Calculated properties

- bond scission of adsorbed CH3CH(CH3)OH that gives CH3CH(CH3)O* and H* on ruthenium (0001): RPBE//rev-vdW-DF2 (remark: not checked against measurements) reaction energy with each species adsorbed separately -0.51 eV
- the reaction BCl* → B* + Cl* on Mo(111): r2SCAN+rVV10//rev-vdW-DF2 (remark: not checked against measurements) reaction energy with each species adsorbed separately -0.93 eV